[r2SCAN+rVV10 + harmonic transition-state theory on rescaled r2SCAN geometries and vibrations] MoP [P-6m2], Cl migration by the interstitial mechanism, on the way Cl takes a site of P and pushes that atom out, in the slowest direction, within the (001) plane (remark: not checked against measurements; the small cell strains the saddle, raising its energy; one saddle of the network is mostly a move of host atoms, with an assumed prefactor; most of the impurity would be trapped at vacancies, so a measured diffusivity would be lower; reaching this path from the most stable site may cost more): base-10 logarithm of the diffusivity D (m²/s) at 100 °C = -43.0, base-10 logarithm of the diffusivity D (m²/s) at 400 °C = -26.4, base-10 logarithm of the diffusivity D (m²/s) at 800 °C = -18.7, Arrhenius activation energy Ea of diffusion at 400 °C = 2.76 eV, log10 D0 (D0 in m²/s, T = 400 °C) = -5.7
[r2SCAN + harmonic transition-state theory] Al (aluminum) [Fm-3m], diffusion of interstitial Ar, resting state: Ar_Al + kicked-out Al (remark: not checked against measurements; the small cell strains the interstitial, raising its energy; the small cell strains the saddle, raising its energy; most of the impurity would be trapped at vacancies, so a measured diffusivity would be lower; reaching this path from the most stable site may cost more): base-10 logarithm of the diffusivity D (m²/s) at 100 °C = -16.6, base-10 logarithm of the diffusivity D (m²/s) at 400 °C = -12.3, base-10 logarithm of the diffusivity D (m²/s) at 800 °C = -10.3, Arrhenius activation energy Ea of diffusion at 400 °C = 0.71 eV, log10 D0 (D0 in m²/s, T = 400 °C) = -7.0
[RPBE + harmonic transition-state theory on rescaled r2SCAN geometries and vibrations] ZrSi2 [Cmcm], F migration by the interstitial mechanism, in the slowest direction, along [010] (remark: not checked against measurements; most of the impurity would be trapped at vacancies, so a measured diffusivity would be lower): base-10 logarithm of the diffusivity D (m²/s) at 100 °C = -23.1, base-10 logarithm of the diffusivity D (m²/s) at 400 °C = -15.3, base-10 logarithm of the diffusivity D (m²/s) at 800 °C = -11.8, Arrhenius activation energy Ea of diffusion at 400 °C = 1.29 eV, log10 D0 (D0 in m²/s, T = 400 °C) = -5.7
[RPBE + harmonic transition-state theory on rescaled r2SCAN geometries and vibrations] RuO2 [P42/mnm], S migration by the interstitial mechanism, in the fastest direction, nearly isotropic (remark: not checked against measurements; run without spin, though r2SCAN would give the crystal moments; a lower path may have been missed; most of the impurity would be trapped at vacancies, so a measured diffusivity would be lower): base-10 logarithm of the diffusivity D (m²/s) at 100 °C = -23.5, base-10 logarithm of the diffusivity D (m²/s) at 400 °C = -15.9, base-10 logarithm of the diffusivity D (m²/s) at 800 °C = -12.3, Arrhenius activation energy Ea of diffusion at 400 °C = 1.28 eV, log10 D0 (D0 in m²/s, T = 400 °C) = -6.3
[RPBE + harmonic transition-state theory on rescaled r2SCAN geometries and vibrations] AlMo₃ [Pm-3n], diffusion of interstitial Ar (remark: not checked against measurements; most of the impurity would be trapped at vacancies, so a measured diffusivity would be lower): base-10 logarithm of the diffusivity D (m²/s) at 100 °C = -12.5, base-10 logarithm of the diffusivity D (m²/s) at 400 °C = -10.0, base-10 logarithm of the diffusivity D (m²/s) at 800 °C = -8.8, Arrhenius activation energy Ea of diffusion at 400 °C = 0.42 eV, log10 D0 (D0 in m²/s, T = 400 °C) = -6.8
[PBEsol + harmonic transition-state theory on rescaled r2SCAN geometries and vibrations] IrSi (iridium monosilicide) [Pnma], diffusion of interstitial He, via kick-out of Si by He, along [001], the slowest diffusion direction (remark: not checked against measurements; the barrier within one plane is at rougher settings; one hop wasn't confirmed by a DFT saddle, so a barrier may be higher; most of the impurity would be trapped at vacancies, so a measured diffusivity would be lower): base-10 logarithm of the diffusivity D (m²/s) at 100 °C = -28.5, base-10 logarithm of the diffusivity D (m²/s) at 400 °C = -18.0, base-10 logarithm of the diffusivity D (m²/s) at 800 °C = -13.2, Arrhenius activation energy Ea of diffusion at 400 °C = 1.74 eV, log10 D0 (D0 in m²/s, T = 400 °C) = -5.0
[RPBE + harmonic transition-state theory on rescaled r2SCAN geometries and vibrations] Os [P63/mmc], N migration by the interstitial mechanism, in the slowest direction, within the (001) plane (remark: the same calculation in r2SCAN missed its lab check on diffusivities; reaching this path from the most stable site may cost more): base-10 logarithm of the diffusivity D (m²/s) at 100 °C = -27.3, base-10 logarithm of the diffusivity D (m²/s) at 400 °C = -17.9, base-10 logarithm of the diffusivity D (m²/s) at 800 °C = -13.5, Arrhenius activation energy Ea of diffusion at 400 °C = 1.57 eV, log10 D0 (D0 in m²/s, T = 400 °C) = -6.1
[r2SCAN + harmonic transition-state theory] AlCTi₂ [P6₃/mmc], diffusion of interstitial P, transport along [001], the axis of lowest mobility (remark: not checked against measurements; most of the impurity would be trapped at vacancies, so a measured diffusivity would be lower): base-10 logarithm of the diffusivity D (m²/s) at 100 °C = -82.2, base-10 logarithm of the diffusivity D (m²/s) at 400 °C = -48.2, base-10 logarithm of the diffusivity D (m²/s) at 800 °C = -32.4, Arrhenius activation energy Ea of diffusion at 400 °C = 5.66 eV, log10 D0 (D0 in m²/s, T = 400 °C) = -5.8
[RPBE + harmonic transition-state theory on rescaled r2SCAN geometries and vibrations] IrO2 [P42/mnm], C migration by the interstitial mechanism, at rest C takes a site of O and pushes that atom out, in the slowest direction, within the (001) plane (remark: not checked against measurements; most of the impurity would be trapped at vacancies, so a measured diffusivity would be lower): base-10 logarithm of the diffusivity D (m²/s) at 100 °C = -36.4, base-10 logarithm of the diffusivity D (m²/s) at 400 °C = -23.1, base-10 logarithm of the diffusivity D (m²/s) at 800 °C = -16.9, Arrhenius activation energy Ea of diffusion at 400 °C = 2.21 eV, log10 D0 (D0 in m²/s, T = 400 °C) = -6.5
[r2SCAN+rVV10 + harmonic transition-state theory on rescaled r2SCAN geometries and vibrations] N₂TaTi [I4₁/amd], diffusion of interstitial H, along [001], the slowest diffusion direction, tunneling neglected (remark: not checked against measurements; the real crystal is probably full of vacancies, unlike this ideal one; most of the impurity would be trapped at vacancies, so a measured diffusivity would be lower): base-10 logarithm of the diffusivity D (m²/s) at 100 °C = -19.6, base-10 logarithm of the diffusivity D (m²/s) at 400 °C = -13.5, base-10 logarithm of the diffusivity D (m²/s) at 800 °C = -10.6, Arrhenius activation energy Ea of diffusion at 400 °C = 1.03 eV, log10 D0 (D0 in m²/s, T = 400 °C) = -5.8
[r2SCAN + harmonic transition-state theory] one hydrogen atom introduced into the amorphous Ru₇₂B₂₈ structure, average over simulation cells, without tunneling correction (remark: this method missed its lab check on diffusion barriers; for H in metallic glasses such barriers are mostly above the measured ones; a learned potential made the glass; may be off by several orders of magnitude): lg(D/(m²·s⁻¹)) at 25 °C = -19.3, lg(D/(m²·s⁻¹)) at 100 °C = -16.7, lg(D/(m²·s⁻¹)) at 400 °C = -12.3
[PBEsol + harmonic transition-state theory on rescaled r2SCAN geometries and vibrations] Ta₂C (tantalum hemicarbide) [P-3m1], diffusion of interstitial F, transport along [001], the axis of lowest mobility (remark: not checked against measurements; one saddle of the network is mostly a move of host atoms, with an assumed prefactor): base-10 logarithm of the diffusivity D (m²/s) at 100 °C = -75.4, base-10 logarithm of the diffusivity D (m²/s) at 400 °C = -44.1, base-10 logarithm of the diffusivity D (m²/s) at 800 °C = -29.6, Arrhenius activation energy Ea of diffusion at 400 °C = 5.20 eV, log10 D0 (D0 in m²/s, T = 400 °C) = -5.1
[r2SCAN+rVV10 + harmonic transition-state theory on rescaled r2SCAN geometries and vibrations] CoSi2 [Fm-3m], He migration by the interstitial mechanism, on the way He takes a site of Co and pushes that atom out (remark: not checked against measurements; one saddle of the network is mostly a move of host atoms, with an assumed prefactor): base-10 logarithm of the diffusivity D (m²/s) at 100 °C = -39.0, base-10 logarithm of the diffusivity D (m²/s) at 400 °C = -24.1, base-10 logarithm of the diffusivity D (m²/s) at 800 °C = -17.2, Arrhenius activation energy Ea of diffusion at 400 °C = 2.48 eV, log10 D0 (D0 in m²/s, T = 400 °C) = -5.5
[r2SCAN + harmonic transition-state theory] VSi₂ (vanadium disilicide) [P6₂22], diffusion of interstitial P, P kicks out Si and occupies its site en route, parallel to [001], the direction of fastest transport (remark: not checked against measurements; one saddle of the network is mostly a move of host atoms, with an assumed prefactor; a lower path may have been missed; most of the impurity would be trapped at vacancies, so a measured diffusivity would be lower): base-10 logarithm of the diffusivity D (m²/s) at 100 °C = -25.7, base-10 logarithm of the diffusivity D (m²/s) at 400 °C = -16.8, base-10 logarithm of the diffusivity D (m²/s) at 800 °C = -12.8, Arrhenius activation energy Ea of diffusion at 400 °C = 1.46 eV, log10 D0 (D0 in m²/s, T = 400 °C) = -5.9
[r2SCAN+rVV10 + harmonic transition-state theory on rescaled r2SCAN geometries and vibrations] ZrN (zirconium mononitride) [Fm-3m], diffusion of interstitial P, resting state: P_N + kicked-out N (remark: not checked against measurements; the small cell strains the saddle, raising its energy; most of the impurity would be trapped at vacancies, so a measured diffusivity would be lower): base-10 logarithm of the diffusivity D (m²/s) at 100 °C = -46.3, base-10 logarithm of the diffusivity D (m²/s) at 400 °C = -28.5, base-10 logarithm of the diffusivity D (m²/s) at 800 °C = -20.3, Arrhenius activation energy Ea of diffusion at 400 °C = 2.95 eV, log10 D0 (D0 in m²/s, T = 400 °C) = -6.4
[PBEsol + harmonic transition-state theory on rescaled r2SCAN geometries and vibrations] Al₃Ru₂ [I4/mmm], diffusion of interstitial C, slowest axis, ∥ (001) plane (remark: not checked against measurements): base-10 logarithm of the diffusivity D (m²/s) at 100 °C = -32.5, base-10 logarithm of the diffusivity D (m²/s) at 400 °C = -20.7, base-10 logarithm of the diffusivity D (m²/s) at 800 °C = -15.2, Arrhenius activation energy Ea of diffusion at 400 °C = 1.96 eV, log10 D0 (D0 in m²/s, T = 400 °C) = -6.0